Ga4NAs2Sb (space group R3m) by PBEsol => average DOS within approximately ±0.2 eV of the Fermi level 0.142 states/eV per atom